First-principles data

an unsupported 6-cation-layer ZrO₂ (100) slab cleaved from the cubic Fm-3m phase (bare, held to its symmetry) was studied in r2SCAN+rVV10 (remark: not checked against measurements; keeps its phase only while its symmetry is held), where its layer-averaged cation Bader charge (cation layer 1 from the surface, mean of top and bottom) equals 2.57 e, its layer-averaged cation Bader charge (cation layer 2 from the surface, mean of top and bottom) equals 2.70 e and its layer-averaged cation Bader charge (cation layer 3 from the surface, mean of top and bottom) equals 2.71 e.
Within r2SCAN+rVV10, an unsupported 6-cation-layer (001) slab cleaved from ferroelectric o-HfO₂ (Pca21) (polar axis c, with 2 H2O taken up on each face and 1 × (H⁺ taken off on the positive face and H⁺ added on the negative face) per 26 Å² cell) (remark: not checked against measurements) is found to have an avg. cation Bader charge, cation layer no. 1 from positive polar face of 2.66 e, an avg. cation Bader charge, cation layer no. 2 from positive polar face of 2.66 e, an avg. cation Bader charge, cation layer no. 3 from positive polar face of 2.66 e, an avg. cation Bader charge, cation layer no. 4 from positive polar face of 2.66 e, an avg. cation Bader charge, cation layer no. 5 from positive polar face of 2.66 e and an avg. cation Bader charge, cation layer no. 6 from positive polar face of 2.67 e.